Computed values

Formula & Space group & Theory & Result \\
\hline
monoclinic Rb$_{3}$K$_{4}$AgF$_{8}$ & C2/m & r2SCAN & electrons per atom (filled shells, F 2p) 5.8; band centre from the valence band top (filled shells, F 2p) -1.96 eV \\
LiMnP2S6 & C2 & r2SCAN+rVV10 & hole density of states mass 2.3 m_e; effective density of valence states at 300 K 8.5e+19 per cm³; distance to the next valence band of its spin 0.76 eV \\
V6PdSn & Pm-3 & r2SCAN & sizes of spin moments (with spin-orbit coupling, V) 1.10 μB \\
monoclinic CdIn$_{2}$NpCl$_{8}$ & P2/m & r2SCAN+rVV10 & net magnetic moment 0.00 μB/atom \\
rhombohedral CoMnCr$_{2}$Se$_{6}$ & R3 & r2SCAN & nearest neighbours (Co–Se) 2.43 Å; nearest neighbours (Cr–Se) 2.51 Å; nearest neighbours (Mn–Se) 2.52 Å \\
tetragonal Hf$_{2}$V$_{2}$Ru & I4/mmm & r2SCAN & states at Fermi level with spin-orbit coupling 0.56 per eV per atom; cohesive energy with spin-orbit coupling 5.83 eV/atom \\
hexagonal terbium hydroxide & - & r2SCAN & formation energy -2.12 eV/atom \\
monoclinic sodium scandium diphosphate (NaScP$_{2}$O$_{7}$) & P2$_{1}$/c & r2SCAN & electrons per atom (filled shells, Sc 3d) 1.1; band centre from the valence band top (filled shells, Sc 3d) -3.37 eV; electrons per atom (filled shells, P 3p) 1.1; band centre from the valence band top (filled shells, P 3p) -5.04 eV; electrons per atom (filled shells, O 2p) 5.0; band centre from the valence band top (filled shells, O 2p) -2.64 eV \\
hexagonal titanium trialuminide (TiAl$_{3}$) & P6$_{3}$/mmc & r2SCAN & quadrupole coupling size (Al) 3.78 MHz; highest NQR line (Al) 1.11 MHz \\
tetragonal Tl$_{3}$Re$_{2}$OCl$_{10}$ & I4/mmm & r2SCAN+rVV10 & electrons per atom (filled shells, O 2p) 4.6; band centre from the valence band top (filled shells, O 2p) -5.94 eV; electrons per atom (filled shells, Cl 3p) 5.3; band centre from the valence band top (filled shells, Cl 3p) -3.17 eV \\
trigonal SrIr$_{2}$O$_{6}$ & P$\bar{3}$1m & HSE06 & hole mass in the heaviest direction 5.0 m_e; hole density of states mass 8.4 m_e; effective density of valence states at 300 K 6.1e+20 per cm³ \\
monoclinic silicon diselenide (SiSe$_{2}$) & P2$_{1}$/c & r2SCAN+rVV10 & electron mass within layers 1.4 m_e; electron density of states mass 2.1 m_e; effective density of conduction states at 300 K 7.8e+19 per cm³; distance to the next conduction band 0.00 eV; hole mass 4.4 m_e; hole mass within layers 3.9 m_e \\